DFT results

Compound, Symmetry, Method, Colour CIELAB (L*), Colour CIELAB (a*), Colour CIELAB (b*), Colour CIELAB (C*)
CmPt2, Fd-3m, r²SCAN, 79, 5, -3, 6
rock-salt titanium nitride, Fm-3m, r²SCAN, 87, -3, 54, 54